Computed values

We ran r2SCAN+U and HSE06 on Tl2Mn(H2P2O7)2·2H2O [P-1] and found that its frequency of the strongest IR mode is 2604 cm⁻¹, its band strength A of the most intense IR absorption is 8988 km/mol, its infrared intensity sum is 37428 km/mol and its frequency of the highest polar LO mode is 3441 cm⁻¹.
We ran r2SCAN and PBEsol on GdS₂ [P2₁/c] and found that its frequency of the strongest IR mode is 201 cm⁻¹, its band strength A of the most intense IR absorption is 326 km/mol, its infrared intensity sum is 1247 km/mol and its frequency of the highest polar LO mode is 302 cm⁻¹.
We ran r2SCAN on Ca₂ZrO₄ [Pbam] and found that its frequency of the strongest IR mode is 286 cm⁻¹, its band strength A of the most intense IR absorption is 1979 km/mol, its infrared intensity sum is 6203 km/mol and its frequency of the highest polar LO mode is 658 cm⁻¹.
When Ba₃Mn₂ZrO₉ [P6₃/mmc] is calculated with r2SCAN+U and HSE06, the frequency of the strongest IR mode is 519 cm⁻¹, the band strength A of the most intense IR absorption is 5804 km/mol, the infrared intensity sum is 18341 km/mol and the frequency of the highest polar LO mode is 736 cm⁻¹.
When CsAgNpS3 [Cmcm] is calculated with r2SCAN+rVV10 and HSE06, the frequency of the strongest IR mode is 192 cm⁻¹, the band strength A of the most intense IR absorption is 784 km/mol, the infrared intensity sum is 1734 km/mol and the frequency of the highest polar LO mode is 298 cm⁻¹.
We ran r2SCAN on CdBeSe₂ [Pmn2₁] and found that its frequency of the strongest IR mode is 473 cm⁻¹, its band strength A of the most intense IR absorption is 428 km/mol, its infrared intensity sum is 1493 km/mol and its frequency of the highest polar LO mode is 519 cm⁻¹.
When double perovskite La₂ZnTiO₆ is calculated with r2SCAN, the frequency of the strongest IR mode is 191 cm⁻¹, the band strength A of the most intense IR absorption is 1660 km/mol, the infrared intensity sum is 11917 km/mol and the frequency of the highest polar LO mode is 660 cm⁻¹.
We ran r2SCAN+U and PBEsol+U on CaNi₂Fe(PO₄)₃ [Imma] and found that its frequency of the strongest IR mode is 878 cm⁻¹, its band strength A of the most intense IR absorption is 2150 km/mol, its infrared intensity sum is 14316 km/mol and its frequency of the highest polar LO mode is 1168 cm⁻¹.
We ran r2SCAN+U+rVV10 and HSE06 on C₄H₈MnN₂O₆ [C2/c] and found that its frequency of the strongest IR mode is 3341 cm⁻¹, its band strength A of the most intense IR absorption is 2653 km/mol, its infrared intensity sum is 13811 km/mol and its frequency of the highest polar LO mode is 3381 cm⁻¹.
When Rb2Be2Si2O7 [Pnn2] is calculated with r2SCAN, the frequency of the strongest IR mode is 1055 cm⁻¹, the band strength A of the most intense IR absorption is 1900 km/mol, the infrared intensity sum is 8887 km/mol and the frequency of the highest polar LO mode is 1195 cm⁻¹.
We ran r2SCAN+rVV10 and r2SCAN on Sr₂MgSb₂ [Cmc2₁] and found that its frequency of the strongest IR mode is 136 cm⁻¹, its band strength A of the most intense IR absorption is 223 km/mol, its infrared intensity sum is 1140 km/mol and its frequency of the highest polar LO mode is 272 cm⁻¹.
When Na2Ga2GeSe6 [Fdd2] is calculated with r2SCAN+rVV10 and r2SCAN, the frequency of the strongest IR mode is 219 cm⁻¹, the band strength A of the most intense IR absorption is 283 km/mol, the infrared intensity sum is 1917 km/mol and the frequency of the highest polar LO mode is 304 cm⁻¹.
We ran r2SCAN on NaGeSbO5 [C2/c] and found that its frequency of the strongest IR mode is 765 cm⁻¹, its band strength A of the most intense IR absorption is 888 km/mol, its infrared intensity sum is 5046 km/mol and its frequency of the highest polar LO mode is 890 cm⁻¹.
We ran r2SCAN on Ga₃AlP₄ [P4̄3m] and found that its frequency of the strongest IR mode is 353 cm⁻¹, its band strength A of the most intense IR absorption is 1457 km/mol, its infrared intensity sum is 2902 km/mol and its frequency of the highest polar LO mode is 457 cm⁻¹.
When SrAgInF₆ [P4₂nm] is calculated with r2SCAN, the frequency of the strongest IR mode is 421 cm⁻¹, the band strength A of the most intense IR absorption is 345 km/mol, the infrared intensity sum is 1838 km/mol and the frequency of the highest polar LO mode is 512 cm⁻¹.
When pyrochlore Yb₂Ru₂O₇ is calculated with PBEsol+U, the frequency of the strongest IR mode is 588 cm⁻¹, the band strength A of the most intense IR absorption is 5070 km/mol, the infrared intensity sum is 10875 km/mol and the frequency of the highest polar LO mode is 694 cm⁻¹.